Computed values

La6CoIrIn2 [I4/mmm]
functional: r²SCAN
interband ε_2 at 3 eV: 10
interband ε_2 at 5 eV: 6.9

Ti3NbIn2C2 [P3m1]
functional: r²SCAN
interband ε_2 at 3 eV: 15
interband ε_2 at 5 eV: 13